gaseous MoF5(NH2)⁺, doublet, cation of: amidopentafluoromolybdenum by ωB97X-D3(BJ) → shortest Mo-F distance (center to ligand) 1.767 Å, longest Mo-F distance (center to ligand) 1.793 Å, Mo-N distance 2.227 Å, smallest F-Mo-F angle 88 degrees, largest F-Mo-F angle 162 degrees, smallest F-Mo-N angle 81 degrees
gaseous MoF6⁺, doublet, cation of: molybdenum hexafluoride by ωB97X-D3(BJ) → shortest Mo-F distance (center to ligand) 1.744 Å, longest Mo-F distance (center to ligand) 2.598 Å, smallest F-Mo-F angle 73 degrees, largest F-Mo-F angle 180 degrees
gaseous MoF2(OH)⁺, triplet, cation of: difluoro(hydroxo)molybdenum by ωB97X-D3(BJ) → shortest Mo-F distance (center to ligand) 1.793 Å, longest Mo-F distance (center to ligand) 1.800 Å, Mo-O distance 1.759 Å, F-Mo-F angle 110 degrees, smallest F-Mo-O angle 118 degrees, largest F-Mo-O angle 132 degrees
gaseous MoF5⁺, singlet, cation of: molybdenum pentafluoride by ωB97X-D3(BJ) → shortest Mo-F distance (center to ligand) 1.755 Å, longest Mo-F distance (center to ligand) 1.786 Å, smallest F-Mo-F angle 90 degrees, largest F-Mo-F angle 180 degrees